First-principles data

CaO$_6$SrTi$_2$ in I$\bar{4}$2m, (100) surface plane, t$_{film}$ = 10.8 Å / vdW-DF2 / electron affinity: 3.85 eV
Cu$_3$RhZr$_4$ in R$\bar{3}$m, $\mathrm{v_{Zr}}^{0}$ center (14-fold site), 32 atoms/cell / BEEF-vdW / density of states within about 0.4 eV of the Fermi level: 0.888 states/eV per atom
Hf$_4$Ni$_2$PdPtSi$_4$ in Pm / HSE06 / bulk modulus: 164 GPa
As$_2$BaNbRh in I$\bar{4}$m2, (100) surface plane, t$_{film}$ = 10.2 Å / HSE06 / computed band gap: 0.00 eV
Al$_2$As$_3$In$_2$N in Pmm2 / r²SCAN / volume: 21.7 Å³ per atom
AlAsGaN in P222$_1$, (110) surface plane, t$_{film}$ = 3.6 Å / HSEsol (remark: doubtful: this k-mesh is coarse for a metal) / ionization potential: 6.08 eV
CdCu$_2$S$_2$SiTe$_2$ in Fmm2, (110) surface plane, t$_{film}$ = 5.8 Å / HSEsol / computed band gap: 1.70 eV
HfPd$_3$ in R$\bar{3}$m, (0001) surface plane, t$_{film}$ = 18.3 Å / HSE06 (remark: doubtful: it includes the strain energy of another functional's geometry) / surface energy: 1.56 J/m²
Mn4As6S3 in R3m, P substituting for As (site 2 of 4), 1 in 12 / rMS-RPBEl (remark: doubtful: it includes the strain energy of another functional's geometry) / substitution energy: -0.21 eV
Al$_2$LaMgPt$_2$ in P$\bar{3}$m1, $\mathrm{Cd_{Mg}}$ center, 1 out of 6 / PET-OMat-S (machine-learned potential) / substitution energy: 0.66 eV
kesterite Cu$_2$GeTe$_4$Zn, $\mathrm{Sn_{Cu}}$ center (site 1 of 2), 1 out of 10 / optB88-vdW (remark: doubtful: it includes the strain energy of another functional's geometry) / substitution energy: 0.90 eV
Br$_3$ClGeRb$_2$ in Immm, (100) surface plane, t$_{film}$ = 12.9 Å / r²SCAN / ionization potential: 4.85 eV
CaCdO$_7$V$_2$ in C2 / HSE06 / energy of formation: -2.46 eV per atom
B$_2$V$_2$Zr in I4/mmm, (100) surface plane, t$_{film}$ = 6.8 Å / PBEsol / surface energy: 3.32 J/m²
chalcopyrite copper aluminum selenide in I$\bar{4}$2d, $\mathrm{Ni_{Al}}$ center, 1 out of 10 / PBEsol+SOC (remark: doubtful: the moment doesn't fit the electron count, so bands are partly filled on this k-mesh) / net spin moment of the cell: 2.704 μB / largest spin moment on one atom: 1.102 μB / largest orbital moment on one atom, in size: 0.110 μB
CN$_2$Ti$_3$ in Cmcm, (001) surface plane, t$_{film}$ = 8.5 Å / LDA / density of states within about 0.2 eV of the Fermi level: 0.319 states/eV per atom